F6 Hg1 Pb2 in Cmce by DFT-HSE06 -> calculated minimum vertical gap between the valence and conduction bands 4.53 eV
Hf2Nb2Mn6GaAl in P-3m1, (11-22) surface by DFT-r2SCAN -> specific surface energy 2.14 J/m²
Se9 V2 in C2/c by r²SCAN+DMFT at 600 K, paramagnetic -> largest instantaneous local magnetic moment along one axis from DMFT 1.75 Bohr magnetons, largest dynamically screened local magnetic moment along a single axis in the paramagnetic phase (DMFT) 0.06 Bohr magnetons
Pa2CoAl3 in P63/mmc, no spin by DFT-r2SCAN -> density ρ 9.22 g/cm3, cohesive energy 5.03 eV per atom, electronic density of states at the Fermi level N(EF) 0.553 per eV per atom
Al1 Mo1 Re1 Si3 in P42/mnm by DFT-r2SCAN -> K0 221 GPa
N5 Ti4 Y1 in P63/mmc by DFT-r2SCAN -> E_form -1.80 eV per atom
Fe1 Pd3 Si2 in P21/m by DFT-PBEsol -> net spin moment 0.00 μ_B/atom
alumina (Al2O3) in Pbcn, (210) face by DFT-r2SCAN -> specific surface energy 1.75 J/m²; vs expt.: Al2O3 (phase not stated): mean surface energy 0.905 J/m² (polycrystal)
Ge1 S4 Te1 in P1 by r²SCAN+rVV10 -> net spin moment 0.00 μ_B/atom
Fe1 Mn2 Ru1 in P4/mmm by DFT-r2SCAN -> K0 141 GPa
In5Mo6O19 in P321 by DFT-r2SCAN -> density ρ 6.67 g/cm3, cohesive energy 5.28 eV per atom, electronic density of states at the Fermi level N(EF) 0.169 per eV per atom
ferric titanate (Fe2TiO5) in C2/m by r²SCAN+U -> net spin moment 0.00 μ_B/atom
Bi3 Hf1 La3 Pb1 Pt4 in P-43m by DFT-r2SCAN -> shear modulus 38 GPa, elastic modulus (E) 101 GPa
monoclinic niobium ditelluride in C2/m by r²SCAN+rVV10 -> K0 41 GPa
B1 Ni1 Ta1 in Cmcm, (170) face, nonmagnetic calculation by DFT-r2SCAN -> E_vac − EF 4.68 eV
AgNbO3 in Fd-3m by DFT-r2SCAN -> E_form -2.01 eV per atom